Computed values

Within HSE06 with spin-orbit coupling where it matters, RhSbSe (space group P213, no. 198) (carriers: electrons) is found to have an electron effective mass m* of 1.62 m0.